DFT results

Q: What does DD-PBE0 on HSE06 geometries give for an oxygen–zirconium defect pair (O$_{\mathrm{N}}$–Zr$_{\mathrm{Al}}$) in wurtzite aluminum nitride (space group P6$_3$mc) (charge -1, spin 1/2, about Cs symmetry, nucleus: Zr with 1 O at 2.11 Å and 4 N at 2.11 to 2.80 Å, part of the defect and with the most spin) (remark: not checked against measurements)?
A: The ⁹¹Zr quadrupole coupling constant C$_Q$ is 26.0 MHz.

Q: What does r2SCAN on HSE06 geometries give for a tungsten–vacancy defect pair (W$_{\mathrm{Hf}}$–Vac$_{\mathrm{Zr}}$) in HZO (space group Pc) (polar orthorhombic phase, Hf and Zr in alternate (001) planes, charge -3, spin 1/2, about C1 symmetry, nucleus: Zr with 7 O at 2.03 to 2.26 Å, 3.75 Å from the atom with the most spin) (remark: not checked against measurements; the sign means little, as η is near 1)?
A: The ⁹¹Zr quadrupole coupling constant C$_Q$ is 31.7 MHz.

Task: estimate the PBEsol on HSE06 geometries result for Tc on Zr's site in monoclinic ZrO2 (space group P21/c) (charge -3, spin 1, about C1 symmetry, nucleus: Zr with 7 O at 2.05 to 2.29 Å, 3.19 Å from the atom with the most spin) (remark: not checked against measurements; this charge is never the stable one; the ground state is unsure).
Answer: ⁹¹Zr quadrupole coupling constant C$_Q$ -25.8 MHz

Q: What does r2SCAN on HSE06 geometries give for a lutetium–zirconium defect pair (Lu$_{\mathrm{Hf}}$–Zr$_{\mathrm{Hf}}$) in monoclinic hafnium oxide (space group P2$_1$/c) (charge +1, spin 1, about C1 symmetry, nucleus: Zr with 7 O at 2.07 to 2.18 Å, part of the defect, 3.69 Å from the atom with the most spin)?
A: The ⁹¹Zr quadrupole coupling constant C$_Q$ is -36.4 MHz and the spin density integrated over the atom's Voronoi cell is -0.019 electrons.

Task: estimate the PBEsol on HSE06 geometries result for an yttrium-on-zirconium substitution (Y$_{\mathrm{Zr}}$) in zircon (ZrSiO$_4$) (charge 0, spin 1/2, about C1 symmetry, nucleus: Zr with 8 O at 2.06 to 2.31 Å, 2.13 Å from the atom with the most spin) (remark: the defect's images may have set the spin's place).
Answer: ⁹¹Zr quadrupole coupling constant C$_Q$ -23.4 MHz and spin density integrated over the atom's Voronoi cell -0.009 electrons

Task: estimate the HSE result for Zr on Ga's site in zinc-blende GaAs (space group F-43m) (charge 0, spin 1/2, about D2 symmetry, nucleus: Zr with 4 As at 2.61 Å, part of the defect and with the most spin) (remark: not checked against measurements).
Answer: ⁹¹Zr quadrupole coupling constant C$_Q$ -29.3 MHz and asymmetry parameter η 0.24

Task: estimate the PBEsol on HSE06 geometries result for a zirconium–vacancy defect pair (Zr$_{\mathrm{Y}}$–Vac$_{\mathrm{Y}}$) in cubic yttrium oxide (space group Ia$\bar{3}$) (charge -1, spin 1/2, on the Y site with 6 O at a mean 2.28 Å and the Y site with 6 O at a mean 2.28 Å, about C1 symmetry, nucleus: Zr with 6 O at 1.98 to 2.28 Å, part of the defect, 5.71 Å from the atom with the most spin) (remark: this charge is never the stable one).
Answer: ⁹¹Zr quadrupole coupling constant C$_Q$ -33.4 MHz and spin density integrated over the atom's Voronoi cell 0.000 electrons